Calculated properties

- Pm3Pd20P6 [Fm-3m]: r2SCAN (remark: 4f moments left out) net magnetic moment 0.00 μB/atom
- LaMgMnH6 [F-43m]: HSE06 net magnetic moment 0.00 μB/atom
- NaBi2CuTe4 [R3m]: r2SCANh net magnetic moment 0.00 μB/atom
- TiSiSe [P4/nmm]: r2SCAN+rVV10 net magnetic moment 0.00 μB/atom
- HfPo2O6 [Immm]: HSE06 net magnetic moment 0.00 μB/atom
- ScTi2N3 [C2/m]: r2SCAN net magnetic moment 0.00 μB/atom
- Li2Ca(O2)2 [C2/m]: r2SCAN+rVV10 net magnetic moment 0.00 μB/atom
- Li2O2 [P42/mnm]: r2SCAN net magnetic moment 0.00 μB/atom